We ran r2SCAN, Reuss's bound at 300 K on triclinic Gd2O13Th5 (space group P1) and found that its Reuss bulk modulus at 300 K by r2SCAN is 165 GPa.

When scheelite-type lutetium(III) phosphate is calculated with DFT (PBE), the magnetic moment is 0.00 μB/atom.

When orthorhombic cobalt(III) oxide hydroxide (CoO(OH)) (space group Pmn2_1) (spin-unpolarized) is calculated with r2SCAN meta-GGA, the formation energy is -1.23 eV/atom.

We ran r2SCAN+rVV10 on Fr3Ra2SbBr4 (space group P-3m1) and found that its volume is 48.0 Å³/atom.

When tetragonal lead lutetium tantalate (Pb2LuTaO6) (space group I4) is calculated with r2SCAN+rVV10, the magnetic moment is 0.00 μB/atom.

When tetragonal AgF6Ti (space group I4/mmm) is calculated with r2SCAN meta-GGA, the theoretical band gap is 0.56 eV.

We ran r2SCAN meta-GGA on hexagonal Hf2OsRe3 (space group P6_3/mmc) and found that its volume is 16.9 Å³/atom.

We ran r2SCAN+U on FeGa2CrO6 (space group Pc) and found that its largest atomic moment is 3.91 μB, its magnetisation is 0.00 T and its lead of parallel spins over the best other order is -87 meV per magnetic atom.

When tetragonal disilicon dinitride oxide (Si2ON2) (space group P4_2/m) is calculated with HSE06 hybrid DFT, the theoretical least direct gap is 7.09 eV.

When KP4N7 (space group Pnma) is calculated with evGW0 from r2SCAN, the least direct gap by evGW0 is 6.55 eV.

We ran DFT (PBE) on Y2CuIn (space group Fm-3m) and found that its magnetic moment is 0.00 μB/atom.

We ran r2SCAN+rVV10 on tetragonal Mn4SiTe2 (space group I4/mmm) and found that its volume is 23.1 Å³/atom.